First-principles data

* Li2PtAl3O6 in R-3m: r2SCAN modulus of rigidity 115 GPa, Young's modulus of elasticity 283 GPa
* KYTe4 in P4/nbm: r2SCAN+rVV10 modulus of rigidity 20 GPa, Young's modulus of elasticity 50 GPa
* Mg2ReC2 in Pnma, no. 62, (011) facet: r2SCAN surface formation energy 1.20 J m⁻²
* OsAs2P2 in P21/c, no. 14, wavelength: 980, thickness: 1000, diameter: 20, bias: 1, gap: HSE06, bands: hse06: AMSET (on HSE06's bands) μ_n (photodiode) 382.6 cm² V⁻¹ s⁻¹, μ_h (photodiode) 173.9 cm² V⁻¹ s⁻¹